Calculated properties

A neutral gallium-on-lutetium antisite in L12 Ga₃Lu (32-atom supercell) was studied in PBE, where its DOS within ~0.4 eV of E_F equals 0.350 states/eV per atom.
A 2D form of Hf₂CuLiSe₅ in Cmcm (layer count 2) was studied in MACE-MPA-0+D3(BJ) (machine-learned potential), where its cleavage energy E_cl equals 0.68 J/m².
Within PET-MAD-S 1.6 (machine-learned potential), the (001) surface of tetragonal BaO2 in I4/mmm (6.9 Å film) is found to have a surface formation energy of 0.34 J/m².
Within PBEsol, the (11-20) surface of NaLi5P2 in P3m1 (10.8 Å film) is found to have an EA of 2.31 eV.